{"formula": "Hf2Ta3(001) surface", "sg": "C2/m, #12", "case": "slab thickness = 14.5 Å", "xc": "r²SCAN+rVV10+SOC", "remark": "doubtful: it includes the strain energy of another functional's geometry", "γ_surf [J m-2]": 2.55}
{"formula": "LaNiO3", "sg": "C2/c", "case": "(010) surface, 10.9 Å film", "xc": "SevenNet-0 (machine-learned potential)", "remark": "doubtful", "γ_surf [J m-2]": 0.93}
{"formula": "Cs3Au2Br(110) surface", "sg": "P4/mmm, #123", "case": "slab thickness = 11.9 Å", "xc": "vdW-DF2", "remark": "doubtful: it includes the strain energy of another functional's geometry", "γ_surf [J m-2]": 0.22}
{"formula": "Mg3PtGa3Ge2(10-10) surface", "sg": "P-62m, #189", "case": "slab thickness = 11.7 Å", "xc": "r2SCAN meta-GGA", "γ_surf [J m-2]": 0.80}
{"formula": "Np2Pt2In(100) surface", "sg": "P4/mbm, #127", "case": "slab thickness = 7.6 Å", "xc": "DFT (PBEsol)", "γ_surf [J m-2]": 1.67}
{"formula": "BaTlSb", "sg": "P63mc", "case": "(10-10) surface, 4.2 Å film", "xc": "PET-OMat-S (machine-learned potential)", "γ_surf [J m-2]": 0.52}
{"formula": "CaIn2Ge2(11-20) surface", "sg": "P-3m1, #164", "case": "slab thickness = 6.6 Å", "xc": "r²SCAN+D3(BJ)-ATM", "remark": "doubtful: it includes the strain energy of another functional's geometry", "γ_surf [J m-2]": 0.86}
{"formula": "Sc6Te2Se(010) surface", "sg": "C2/m, #12", "case": "slab thickness = 7.6 Å", "xc": "DFT (PBEsol)", "γ_surf [J m-2]": 1.23}